Calculated properties

At the PBE+D3(BJ) level, SnZnO2 [P4mm] (at 1 GPa) shows an electron band mass of 0.49 m0.